DFT results

Within rVV10, a sheet of HfTiSSe3 [C2/m] (2 layers) is found to have a work function of 5.54 eV. The (101) surface plane of Fe₄Hf₅Ta [P4/mmm] (9.2 Å film) was studied in SOGGA, where its electronic density of states near the Fermi level (within about 0.2 eV) equals 0.818 states/eV per atom.